Computed values

At the r2SCAN meta-GGA level, Ti₈Al₄CN₃ in P3̄m1 ((0001) biaxial strain, ε = -2%) shows a cell parameter a of 2.941 Å, a lattice parameter c of 27.58 Å, a mass density of 4.381 g/cm³, a nearest-neighbor distance averaged over all atoms of 2.257 Å, a minimum distance from C to its nearest neighbors of 2.071 Å and a longest C–neighbour distance in the first coordination sphere of 2.071 Å.